When a Mo atom (in MoO2; bonded to 2 O, and to 4 Mo of the surface) of the adsorbed product of the step MoO2Cl* → MoO2* + Cl* (earlier: MoO2Cl2 dissociates at its bond to Cl) on clean Mo(110) (coverage 0.89 × 10¹⁴ cm⁻²) is calculated with PBEsol ΔSCF on r2SCAN+rVV10 geometries (remark: its lab check passed, but had no case like this; the product may have lower forms; less sure for a transition metal in a compound), the core-level Mo 3d5/2 binding energy (from the Fermi level, calibrated to one measured line) is 227.90 eV and the core-level Mo 3d5/2 binding-energy shift (relative to the substrate's own line) is 0.00 eV.